- aluminium nitride, +1% biaxial strain in the (0001) plane: GW (G₀W₀@LDA) computed E_gap 5.68 eV [measured: unstrained AlN (wurtzite, P63mc): band gap = 6.2 eV (298 K)]
- Mg4AsCl5 (space group P-62m): PBEsol E_form -1.47 eV atom⁻¹
- Ba2 Nb1 O6 Sc1 (space group P4/mmm, no. 123): LAK computed E_gap 1.00 eV
- Co2 Mo1 (space group Fd-3m, no. 227): MACE-MPA-0 (machine-learned potential) atomic volume 12.0 A^3/atom